DFT results

When the reaction GeH3* + H* → GeH2* + H2(g) (elimination from an adsorbed fragment; the group's H leaves with the other site's H, and its Ge atom bonds to that site) at two neighbouring rebonded atoms at a step's foot (Si-GeH3 and Si-H) on Si(001)-(2×1) with SB steps having rebonded edges and H passivation away from the reaction site (4.73 nm² cell) is calculated with transition-state theory on rev-vdW-DF2//r2SCAN+rVV10 (remark: not checked against measurements), the lg(k/s⁻¹) at 400 °C is -5.6, the lg(k/s⁻¹) at 600 °C is -1.4, the lg(k/s⁻¹) at 800 °C is 1.3 and the lg(k/s⁻¹) at 1000 °C is 3.2.
We ran transition-state theory on r2SCAN+rVV10 on the reaction O-H* + BCl3 → O-BCl2* + HCl (first ligand exchange) on amorphous SiO2 with an areal OH density of 4.1 groups/nm² (1.45 nm² cell) (remark: this method missed its lab check on barriers; one patch of a glass that a learned potential made) and found that its base-10 logarithm of the rate constant (s⁻¹) at 100 °C, with the adsorbed state as the initial state is 9.3, its base-10 logarithm of the rate constant (s⁻¹) at 200 °C, with the adsorbed state as the initial state is 10.1, its base-10 logarithm of the rate constant (s⁻¹) at 300 °C, with the adsorbed state as the initial state is 10.6 and its base-10 logarithm of the rate constant (s⁻¹) at 400 °C, with the adsorbed state as the initial state is 10.9.
We ran transition-state theory on HSE06-D3(BJ)//r2SCAN+rVV10 on the reaction SiH4(g) → SiH3* + H* (dissociative adsorption; SiH3 goes to the Si atom and H to the Ge atom) at the two atoms of one dimer (bare Si and bare Ge) on Si0.5Ge0.5 (001) 2x1, clean, fully strained to Si, in-plane strain −2.0% (2.36 nm² cell) (remark: r2SCAN+rVV10 missed its lab check on barriers; one random arrangement of the alloy) and found that its base-10 logarithm of the rate constant (s⁻¹) at 800 °C, with the adsorbed state as the initial state is 9.5 and its base-10 logarithm of the rate constant (s⁻¹) at 1000 °C, with the adsorbed state as the initial state is 9.9.
We ran transition-state theory on ωB97M-V//r2SCAN+rVV10 on the reaction O-H* + SiPh(OMe)3 → O-SiPh(OMe)2* + MeOH (first ligand exchange) on hydroxylated α-Al2O3(0001), with 15.3 bridging OH per nm² (1.37 nm² cell) (remark: r2SCAN+rVV10 missed its lab check on barriers; a higher saddle may lie on the way) and found that its base-10 logarithm of the rate constant (s⁻¹) at 100 °C, with the adsorbed state as the initial state is -5.6, its base-10 logarithm of the rate constant (s⁻¹) at 200 °C, with the adsorbed state as the initial state is -1.8, its base-10 logarithm of the rate constant (s⁻¹) at 300 °C, with the adsorbed state as the initial state is 0.6 and its base-10 logarithm of the rate constant (s⁻¹) at 400 °C, with the adsorbed state as the initial state is 2.4.
When the reaction Ge-H* + Hf(NMe2)4 → Ge-Hf(NMe2)3* + HNMe2 (ligand exchange on a hydrogen-ended surface) on H-ended Ge(111), one H bonded to each top-layer Ge atom (1.25 nm² cell) is calculated with transition-state theory on HSE06-D3(BJ)//r2SCAN+rVV10 (remark: not checked against measurements), the base-10 logarithm of the rate constant (s⁻¹) at 100 °C, with the adsorbed state as the initial state is 6.8, the base-10 logarithm of the rate constant (s⁻¹) at 200 °C, with the adsorbed state as the initial state is 7.9, the base-10 logarithm of the rate constant (s⁻¹) at 300 °C, with the adsorbed state as the initial state is 8.6 and the base-10 logarithm of the rate constant (s⁻¹) at 400 °C, with the adsorbed state as the initial state is 9.1.
When the reaction Sb (adatom) + Si (top layer) → Sb (top layer) + Si (adatom) (an adatom's exchange into the top layer) on bare Si(001)-(2×1) surface, biaxial strain −3.0% (2.22 nm² cell) is calculated with transition-state theory on RPBE//r2SCAN+rVV10 (remark: not checked against measurements), the lg(k/s⁻¹) at 400 °C is 5.2, the lg(k/s⁻¹) at 600 °C is 7.0, the lg(k/s⁻¹) at 800 °C is 8.1 and the lg(k/s⁻¹) at 1000 °C is 8.9.
When the reaction NH2* + H* → NH3(g) (recombinative desorption) at two neighbouring top atoms (Ga-NH2 and Ga-H) on otherwise hydrogen-terminated GaN(0001) surface with one substitutional scandium atom on the nearest same-sublattice top-layer site not bonded to the reaction site (H on three top atoms in four, 1.05 nm² cell) is calculated with transition-state theory on HSE06-D3(BJ)//r2SCAN+rVV10 (remark: r2SCAN+rVV10 missed its lab check on barriers; the products lie above the transition state; the surface rearranged as it relaxed), the lg(k/s⁻¹) at 700 °C is 1.4, the lg(k/s⁻¹) at 900 °C is 3.5 and the lg(k/s⁻¹) at 1100 °C is 5.0.
We ran transition-state theory on ωB97M-V//r2SCAN+rVV10 on the ligand transfer F* + AlCl(CH3)2 → Cl* + AlF(CH3)2, which hands Cl to the added Hf atom (originally bonded to 6 F) on HfF4(100) with a single HfF4 unit added (1.52 nm² cell) (remark: r2SCAN+rVV10 missed its lab check on barriers; a barrierless path may exist; a higher saddle may lie on the way; a lower path may exist; the products lie above the transition state) and found that its base-10 logarithm of the forward rate constant in s⁻¹ at 150 °C, with the adsorbed state as the initial state is 8.8, its base-10 logarithm of the forward rate constant in s⁻¹ at 250 °C, with the adsorbed state as the initial state is 9.6 and its base-10 logarithm of the forward rate constant in s⁻¹ at 350 °C, with the adsorbed state as the initial state is 10.0.
When the reaction N-MoF5* + NH3 + NH3 → N-MoF4(NH2)* + NH3·HF (co-reactant's ligand exchange; following N-H* + MoF6 → N-MoF5* + HF; the grafted Mo is bonded to one N of the surface; one surface proton has also moved) on β-Si3N4(0001) substrate with reactive-site densities of 6.0 NH2/nm² and 6.0 NH/nm² (1.50 nm² cell) is calculated with transition-state theory on HSE06-D3(BJ)//r2SCAN+rVV10 (remark: r2SCAN+rVV10 missed its lab check on barriers; the products lie above the transition state; the relay never takes the proton), the base-10 logarithm of the rate constant (s⁻¹) at 100 °C, with the adsorbed state as the initial state is 1.5, the base-10 logarithm of the rate constant (s⁻¹) at 200 °C, with the adsorbed state as the initial state is 3.6, the base-10 logarithm of the rate constant (s⁻¹) at 300 °C, with the adsorbed state as the initial state is 5.0 and the base-10 logarithm of the rate constant (s⁻¹) at 400 °C, with the adsorbed state as the initial state is 6.0.
We ran transition-state theory on RPBE//r2SCAN+rVV10 on the reaction MoO2Cl2 → MoO2Cl* + Cl* (dissociative adsorption) on (2×2)-O/Ru(0001) with 1/4 ML of O at hcp sites (1.01 nm² cell) (remark: r2SCAN+rVV10 missed its lab check on barriers; a barrierless path may exist; the path was followed in a higher electronic state) and found that its base-10 logarithm of the rate constant (s⁻¹) at 100 °C, with the adsorbed state as the initial state is 9.5.
We ran transition-state theory on r2SCAN+rVV10 on the reaction H* + H* → H2(g) (recombinative desorption) at the two atoms of one dimer (Si-H and Si-H) on H-terminated Si(001)-(2×1) with a subsurface P neighbour (one atom, just below the reaction site) (2.36 nm² cell) (remark: this method missed its lab check on barriers) and found that its lg(k/s⁻¹) at 400 °C is -2.4, its lg(k/s⁻¹) at 600 °C is 1.4, its lg(k/s⁻¹) at 800 °C is 3.8 and its lg(k/s⁻¹) at 1000 °C is 5.4.
When the reaction In (adatom) + Ga (top layer) → In (top layer) + Ga (adatom) (an adatom's exchange into the top layer) on clean (110)-oriented GaAs surface (1.35 nm² cell) is calculated with transition-state theory on r2SCAN+rVV10 (remark: not checked against measurements), the lg(k/s⁻¹) at 400 °C is 1.8, the lg(k/s⁻¹) at 550 °C is 3.8 and the lg(k/s⁻¹) at 700 °C is 5.2.
When the reaction SiH3* + H* → SiH2* + H2(g) (elimination from an adsorbed fragment; the group's H leaves with the other site's H, and its Si atom bonds to that site) at an atom of a step's edge and the lower terrace's nearest (C-SiH3 and Si-H) on otherwise H-passivated 4H-SiC(0001) surface with bilayer-high steps (2.62 nm² cell) is calculated with transition-state theory on rev-vdW-DF2//r2SCAN+rVV10 (remark: not checked against measurements; a lower path may exist), the decadic logarithm of the kinetic constant in 1/s from the starting configuration of the reaction path at 1100 °C is 3.1, the decadic logarithm of the kinetic constant in 1/s from the starting configuration of the reaction path at 1350 °C is 4.6 and the decadic logarithm of the kinetic constant in 1/s from the starting configuration of the reaction path at 1600 °C is 5.7.
We ran transition-state theory on rev-vdW-DF2//r2SCAN+rVV10 on the reaction Cu(acac)2 → Cu(acac)* + acac* (dissociative adsorption) on Rh(111) surface, no adsorbates or surface termination groups (0.99 nm² cell) (remark: r2SCAN+rVV10 missed its lab check on barriers; a higher saddle may lie on the way; crowded by its periodic images; its electronic state is in doubt; r2SCAN+rVV10's magnetism here may be an artefact; the saddle covers only a later part of the step) and found that its decadic logarithm of the kinetic constant in 1/s from the starting configuration of the reaction path at 100 °C is 6.4, its decadic logarithm of the kinetic constant in 1/s from the starting configuration of the reaction path at 200 °C is 7.8, its decadic logarithm of the kinetic constant in 1/s from the starting configuration of the reaction path at 300 °C is 8.6 and its decadic logarithm of the kinetic constant in 1/s from the starting configuration of the reaction path at 400 °C is 9.3.
We ran transition-state theory on rev-vdW-DF2//r2SCAN+rVV10 on the etch step *CuF + *F → CuF2(g) (the Cu is an adatom, and takes F from the terrace) on Cu(111) with 1.1 F/nm² on the terrace (0.88 nm² cell) (remark: not checked against measurements; a higher saddle may lie on the way; the products lie above the transition state) and found that its log10[k(25 °C)/s⁻¹] for crossing the barrier is 9.2, its log10[k(250 °C)/s⁻¹] for crossing the barrier is 10.8 and its log10[k(600 °C)/s⁻¹] for crossing the barrier is 11.6.